Simulation summary

formula	symmetry	system	functional	antiferromagnetic ordering temperature T_N from linear-response exchange parameters [K]
CuFe2O4	Imma	transition: Néel	r2SCAN linear response, Monte Carlo	720
BiOsO4	Cmcm, orthorhombic	-	r2SCAN linear response, Monte Carlo	595